formula & symmetry & case & method & remark & result \\
\hline
an isolated pair of neutral He and Br atoms & - & lowest electronic state found, relative to the separate atoms & scalar-relativistic Hartree-Fock & not checked against measurements & interaction energy at a separation of 0.7 Å 63.21 eV; interaction energy at a separation of 0.8 Å 39.36 eV; interaction energy at a separation of 0.9 Å 25.87 eV; interaction energy at a separation of 1 Å 17.93 eV; interaction energy at a separation of 1.1 Å 12.69 eV; interaction energy at a separation of 1.2 Å 9.123 eV \\
Hacac/Ru(0001) & - & Hacac: acetylacetone (enol) & detailed balance with unit sticking on optB88-vdW//rev-vdW-DF2 & the same calculation in rev-vdW-DF2 missed its lab check on binding energies & log10 k$_{des}$ (s⁻¹) at 200 °C 1.2; log10 k$_{des}$ (s⁻¹) at 300 °C 4.4; log10 k$_{des}$ (s⁻¹) at 400 °C 6.6 \\
amorphous In-Ga-Zn oxide (In:Ga:Zn = 1:3:2) & - & O atom (bonded to 2 In and 1 Ga; 3.00 Å from the defect) at interstitial H (charge -1; as H on metal; nearest metals Zn at 1.8 Å, In at 1.8 Å, Ga at 2.6 Å, Zn at 2.9 Å and Zn at 3.0 Å) & HSE06 on r2SCAN geometries & such values missed their lab check; a learned potential made the glass; usually not the lowest form at this charge & ¹⁷O quadrupole coupling C_Q (eQV_zz/h) 5.01 MHz \\
NiRhP (nickel rhodium phosphide) & No. 129 & at the r2SCAN equilibrium geometry & PBEsol + Boltzmann transport with a constant relaxation time & the same calculation in r2SCAN missed its lab check on Hall coefficients for a constant mean free path; a component's sign depends on the scattering that is assumed & weak-field ordinary Hall coefficient at 295 K with the magnetic field along the a axis -2.60 ×10⁻¹⁰ m³/C; normal Hall coefficient at 295 K in a weak magnetic field parallel to c (negative for n-type conduction) 3.71 ×10⁻¹⁰ m³/C; ordinary Hall effect (OHE) coefficient averaged over orientations at 295 K (weak field, negative for electrons) -0.496 ×10⁻¹⁰ m³/C \\
amorphous SiO2 of low density & - & one Xe atom, at one cell's bottleneck, in a ring of 8 Si and 8 O atoms, centred 2.7 Å from the nearest atom of the undisturbed glass, closest contact Xe to O 3.03 Å & r2SCAN on r2SCAN+rVV10 geometries & not checked against measurements; the glass is a bond-switching model & bottleneck energy of the easiest permeation path through the glass, relative to the permeant in vacuum 0.73 eV; overall diffusion barrier along the optimal minimum-energy path (MEP) through the glass, referenced to the lowest-energy site 0.84 eV \\
reaction in which OH⁻, accompanied by N(CH$_3$)$_4$⁺, splits the Si–N bond of the silicon nitride model fragment Si(OH)$_3$-NH$_2$ in an aqueous medium & - & extra explicit H2O: 3, etchant: 1 mol/L, preassociated, mechanism: associative & LC-ωPBE-D3(BJ)/SMD//B3LYP-D4 & this method missed its lab check; ωB97M-V's Si-N barriers are far below those from measured etch rates & Gibbs energy of activation at 25 °C taken as the largest increase from the reactants or any preceding minimum 50.0 kJ mol⁻¹; log₁₀(k$_{TST}$/s⁻¹) per bond (25 °C, [preassociated etchant] = 1 M) 4.0 \\
the gas-phase dissociative ionization e⁻ + Hguan → (CH3)2CHNHC(N(CH3)2)NC(CH3)2⁺ + H + 2 e⁻ & - & parent molecule: N,N'-diisopropyl-N'',N''-dimethylguanidine & ωB97M-V//ωB97X-D3(BJ) & - & reaction threshold energy from thermochemistry at 0 K 7.94 eV \\
CoSi2 & Fm-3m & interstitial H & r²SCAN & - & relaxation volume in a 192-site supercell 2.4 Å3; minimum interatomic distance between the defect atom and Co 1.45 angstrom; Bader net charge of the hydrogen atom forming the defect -0.30 e \\
amorphous gallium-zinc oxide (2:1 Ga:Zn) & - & O vacancy holding one H (charge 0; as H on metal; the missing O was bonded to 2 Ga and 1 Zn; nearest metals Zn at 1.8 Å, Ga at 1.8 Å, Ga at 2.4 Å, Ga at 3.0 Å and Ga at 3.3 Å) & HSE06 & not checked against measurements; a learned potential made the glass & ΔE vs. the mean of the q+1 and q−1 charge states (state q never stable if ΔE > 0) 0.84 eV \\
4H-carborundum & - & oxygen at an interstitial site complexed with boron replacing carbon, 4H polytype, charge 0, spin 1/2, on the hexagonal site of C, about Cs symmetry, nucleus: Si with 3 C at 1.87 to 1.89 Å and 1 B at 1.89 Å, 1.89 Å from the atom with the most spin, mean of 2 alike & HSE06 & this charge is never the stable one & Voronoi spin population of the atom 0.014 electrons; site-projected net spin of s character (PAW sphere) -0.002 electrons; site-projected net spin of p character (PAW sphere) -0.005 electrons; d-orbital spin population in the atom's PAW sphere 0.009 electrons \\
an isolated pair of neutral Ga and Sr atoms & - & lowest electronic state found, positive if the Sr end is positive & scalar-relativistic r2SCAN & - & electric dipole moment at an internuclear distance of 1.2 Å 6.80 D; electric dipole moment at an internuclear distance of 1.3 Å 7.00 D; electric dipole moment at an internuclear distance of 1.4 Å 7.18 D; electric dipole moment at an internuclear distance of 1.5 Å 7.34 D; electric dipole moment at an internuclear distance of 1.6 Å 7.51 D; electric dipole moment at an internuclear distance of 1.8 Å 1.36 D \\
W & Im-3m & Br on W's site & r2SCAN + defect scattering theory & spin-orbit coupling would change it & Δρ$_0$/c in the dilute limit 10.3 μΩ cm per at.% \\
TaN & P-6m2 & Al on Ta's site & PBEsol on r2SCAN geometries & not checked against measurements & solution energy of Al relative to bulk Al and bulk Ta 2.50 eV \\
free-standing rock-salt (Fm-3m) MgO(110) slab with 7 cation layers & - & nothing adsorbed on either face & PBEsol on r2SCAN+rVV10 geometries & not checked against measurements & E$_{surf}$ (mean of both faces) 2.4 J/m2; energy relative to the bulk rock salt (Fm-3m) phase 523.9 meV per cation; absolute vacuum-level difference between the two surfaces 0.00 eV \\
Ir & Fm-3m & dissolved Fe & PBEsol on r2SCAN geometries & the same calculation in r2SCAN missed its lab check on differences between solutes & Q$_{vac}$ (equilibrium, from the most stable site) 4.46 eV \\
silicon substituted for hafnium at the head-to-tail 90° domain wall on the (011) plane of HfO$_2$ (space group Pca2_1) & - & twin domains related by (a,c,b), b and c interchanged, defect charge 0, site (0.5, 0.5, 0) of the nonpolar parent cell, 74 Å² of wall per defect & PBEsol on r2SCAN+rVV10 geometries & not checked against measurements & energy difference between the two domains (absolute value) 0.021 eV \\
initially bare Al(110), after adsorbing 2.2 O per nm² & - & 0.90 nm² cell & r2SCAN+rVV10 & - & ⟨q$_{Bader}$⟩, added O, CN_Al = 3 -1.84 e; average O–Al bond length of added O bonded to 3 Al 1.835 angstrom \\
amorphous In-Ga-Zn oxide (In:Ga:Zn = 3:1:1) & - & O atom (bonded to 1 In, 1 Ga and 2 Zn at 1.84 to 2.15 Å), defect-free, quenched sample 2 & r²SCAN & such values missed their lab check; a learned potential made the glass; the sign means little, as η is near 1 & ¹⁷O quadrupole coupling C_Q (eQV_zz/h) -2.55 MHz; asymmetry parameter η of the electric field gradient tensor 0.93 \\
reaction Cu(P(CH3)3)(acac)(g) + 3 AlH3(N(CH3)3)(g) → CuAl2(s) + AlH2(acac)(g) + 3 N(CH3)3(g) + P(CH3)3(g) + 7/2 H2(g) & - & acac: acetylacetonate & rev-vdW-DF2 & this method missed its lab check, putting depositions too far uphill & ΔE$_{el}$ for the reaction -1.87 eV; Gibbs free energy change at 200 °C for gaseous reactants and products each at 1 bar -4.70 eV; Gibbs free energy change at 300 °C for gaseous reactants and products each at 1 bar -5.24 eV; Gibbs free energy change at 400 °C for gaseous reactants and products each at 1 bar -5.78 eV \\
clean (110) surface of molybdenum in comparison with amorphous SiO$_2$ bearing 4.1 OH per square nanometer & - & initial uptake of (cyclopentadienyl)tris(dimethylamido)hafnium with no inhibitor, partial pressure of the precursor: 10 Pa & transition-state theory on rev-vdW-DF2//r2SCAN+rVV10 (no better than guessing on published processes) & this method missed its lab check on sticking probabilities; first steps on ideal surfaces, not a film's selectivity; one patch of a glass that a learned potential made; the slab has a lower form; this approach missed its lab check on selectivity; uptake on Mo(110) may be too high & log10[uptake rate on Mo(110) / uptake rate on SiO$_2$] at 150 °C 0.0; log10[uptake rate on Mo(110) / uptake rate on SiO$_2$] at 250 °C 0.0; log10[uptake rate on Mo(110) / uptake rate on SiO$_2$] at 350 °C 0.0 \\
Ta2Si & I4/mcm & interstitial Si & r2SCAN + transition-state theory with r2SCAN vibrations & this method missed its lab check on diffusion in compounds; a lower path may exist & log10 of the basal-plane defect diffusion coefficient in cm²/s at 300 °C -20.4 \\
rearranged, fluorinated ($\bar{1}$11) surface of monoclinic ZrO$_2$ with fluorine on it, after adsorbing 4.5 molecules of HF per square nanometer & - & 1.33 nm^2 surface supercell & HSE06//r2SCAN+rVV10 & a rebuilt layer, which a real surface needn't reach & valence band edge of the top half of the slab, referenced to the vacuum level -9.99 eV; conduction band minimum of the slab's upper half relative to vacuum -4.42 eV \\
water molecule taken up intact or as two OH groups by amorphous InGaZnO$_4$ formed by cooling at 3 kelvin per picosecond & - & averaged over sites lining the voids & DD-PBE0 & a learned potential made the glass; not checked against measurements, and a related check on crystals missed & E(2 OH) − E(intact molecule) -0.49 eV \\
a-InGaZnO (In:Ga:Zn = 3:1:2) & - & Zn atom (bonded to 5 O at 1.96 to 2.21 Å), non-defective cell, melt-quench realization 6 & r²SCAN & such values missed their lab check; a learned potential made the glass & C_Q(⁶⁷Zn) -18.4 MHz; asymmetry parameter η of the electric field gradient tensor 0.38 \\
a-InGaZnO (In:Ga:Zn = 2:3:1) & - & O atom (bonded to 1 In, 1 Ga and 1 Zn at 1.86 to 2.04 Å), non-defective cell, melt-quench realization 2 & LAK on r2SCAN geometries & such values missed their lab check; a learned potential made the glass & ¹⁷O quadrupole coupling C_Q (eQV_zz/h) 4.47 MHz \\
HF on the (110) surface of molybdenum & - & - & detailed balance with unit sticking on RPBE//rev-vdW-DF2 & the same calculation in rev-vdW-DF2 missed its lab check on binding energies & log10 k$_{des}$ (s⁻¹) at 200 °C 13.7; log10 k$_{des}$ (s⁻¹) at 300 °C 13.7; log10 k$_{des}$ (s⁻¹) at 400 °C 13.7 \\
non-crystalline HfO$_2$ with 6.7 surface OH groups per square nanometer & - & reaction O-H* + HfCpCl3 → O-Hf(C5H5)Cl2* + HCl (HfCpCl3 = trichloro(cyclopentadienyl)hafnium) at a full inhibitor layer of (dimethylamino)trimethylsilane (bound by SiMe3(NMe2) + H* → SiC3H9* + C2H7N; 2.5 per nm²), simulation cell cross-section 1.19 nm² & ωB97M-V//r2SCAN+rVV10 & not checked against measurements; from a constrained structure, not a true saddle; one patch of a glass that a learned potential made & apparent activation energy relative to the separated reactants 0.52 eV; surface reaction barrier starting from the adsorbed state 1.39 eV; ΔE‡ shift of the TS level by the inhibitor (inhibited − uninhibited, best site on each) 1.69 eV \\
gaseous MoBr(CO)2⁻ & - & triplet, anion of: bromodicarbonylmolybdenum & r2SCAN-D4//ωB97X-D3(BJ) & the singlet is spin-contaminated, so the true gap may differ much & singlet–triplet splitting ΔE$_{ST}$ (singlet minus triplet, no ZPE) 0.11 eV \\
wurtzite gallium mononitride & No. 186 & nitrogen vacancy complexed with indium replacing gallium, N↑ − N↓ equivalent to 0 μB at q = +3 and 1 μB at q = +2 & DD-r2SCAN & such values missed their lab check & energy released on relaxing charge state +3 from the equilibrium geometry of charge state +2 to its own 0.76 eV; Huang–Rhys factor for lattice relaxation after the charge-state change +2 → +3, evaluated in charge state +3 41; effective phonon energy ħΩ in charge state +3, along the +3/+2 configuration coordinate 16 meV; energy released on relaxing charge state +2 from the equilibrium geometry of charge state +3 to its own 0.92 eV; Huang–Rhys factor for lattice relaxation after the charge-state change +3 → +2, evaluated in charge state +2 44; effective phonon energy ħΩ in charge state +2, along the +3/+2 configuration coordinate 18 meV \\
elementary step MoOBr$_4$* + * → MoOBr$_3$* + Br* on tetragonal MoSi$_2$(112) with Si termination & - & - & rev-vdW-DF2 & further bonds break past the saddle & stretched Mo-Br bond length in the TS geometry (bond breaking) 3.03 angstrom; magnitude of the TS imaginary frequency with the slab atoms held fixed 43 cm^-1; transition-state net Bader charge of the adsorbate -2.11 e; ZPE(TS) − ZPE(reactant state) -0.01 eV \\
α-aluminum(III) oxide & - & silicon replacing aluminum, charge +1, atom: Al with 6 O at 1.83 to 2.00 Å, 2.6 Å from the defect & r2SCAN ΔSCF & such values missed their lab check, which had only other elements & E$_B$(Al 2p) − E$_B$(Al 2p, perfect crystal) 0.52 eV; initial-state term of ΔE$_B$(Al 2p) (defective minus perfect crystal) 0.51 eV; final-state relaxation contribution to the Al 2p BE shift from the perfect-lattice value 0.01 eV \\
zinc blende indium monophosphide & - & phosphorus monovacancy (V_P), defects of charge +1, ignoring scattering from mobile carriers & PBEsol (partly with r2SCAN force constants) + T-matrix and Boltzmann transport & the same calculation in r2SCAN missed its lab check on dopants that give free carriers; the defect's scattering is probably a little low; a lower structure may have been missed; this charge state may not be the stable one; rough, as an atom is too loosely held to be harmonic & critical defect density n$_c$ for a 10% loss of lattice thermal conductivity (LTC) at 300 K 7e+17 cm^-3; critical defect density n$_c$ for a 50% loss of lattice thermal conductivity (LTC) at 300 K 1.2e+19 cm^-3 \\